Computed values

tetragonal Ni2Si (space group I4/mmm, no. 139); GGA-PBEsol (remark: without LO-TO splitting); highest Γ-point phonon frequency 416 cm-1
orthorhombic RuB2 (space group Pmmn, no. 59); MACE-MPA-0 (machine-learned potential) (remark: without LO-TO splitting); highest Γ-point phonon frequency 688 cm-1